Measurements on NaBr (Fm-3m) find a zone-centre TO phonon of 133 cm⁻¹ (table mostly at 300 K). When rocksalt sodium bromide in Fm-3m is calculated with HSE, the zone-center TO phonon frequency is 126 1/cm.
When TlCl (Pm-3m) is measured, the zone-centre TO phonon is 63 cm⁻¹ (infrared reflectivity oscillator fit). We ran r²SCAN on CsCl-type thallium monochloride and found that its zone-center TO phonon frequency is 45.9 1/cm.
When ZnWO4 in P2/c is calculated with PBE+D3 (remark: the highest polar mode's), the zone-center TO phonon frequency is 833 1/cm.
We ran BLYP on chalcopyrite copper thiogallate in I-42d (remark: the highest polar mode's) and found that its zone-center TO phonon frequency is 315 1/cm.
When brucite (MDH) is calculated with r2SCAN+D4 (remark: the highest polar mode's), the zone-center TO phonon frequency is 3837 1/cm.
Measurements on BaSe (Fm-3m) find a zone-centre TO phonon of 100 cm⁻¹. We ran GGA-PBE on NaCl-type barium monoselenide and found that its zone-center TO phonon frequency is 99.2 1/cm.
Experiment gives AlAs (F-43m) a zone-centre TO phonon of 361 cm⁻¹. When zincblende aluminium arsenide in F-43m is calculated with PET-OMAD, harmonic, on a structure that the potential relaxed and DFT didn't, the zone-center TO phonon frequency is 350 1/cm.
We ran r2SCAN+D3 on berndtite (stannic sulfide) in P-3m1 (remark: the highest polar mode's) and found that its zone-center TO phonon frequency is 345 1/cm.
We ran revPBE+D3 on zinc manganese oxide in I41/amd (remark: the highest polar mode's) and found that its zone-center TO phonon frequency is 587 1/cm.
Measurements on GaAs (F-43m) find a zone-centre TO phonon of 266 cm⁻¹ (infrared absorption maximum). When zincblende gallium monoarsenide is calculated with MS2, the zone-center TO phonon frequency is 268 1/cm.
In the lab, MnO (Fm-3m) shows a zone-centre TO phonon of 268 cm⁻¹ (298 K, infrared absorption). When B1 manganous oxide is calculated with PBE0, the zone-center TO phonon frequency is 247 1/cm.
We ran GGA-PBE on silicon diphosphate in Pa-3 (remark: the highest polar mode's) and found that its zone-center TO phonon frequency is 1164 1/cm.